DFT results

According to PBE0-D3(BJ), gaseous Se(NHtBu)2 has a dipole moment of 2.33 D, a HOMO level of -6.13 eV, a calculated ε_LUMO − ε_HOMO of 5.82 eV, a ZPVE of 727.6 kJ mol⁻¹, a standard molar entropy at 298 K of 495 J/(mol K) and a harmonic vibrational frequency of the most intense IR band of 1250 cm⁻¹.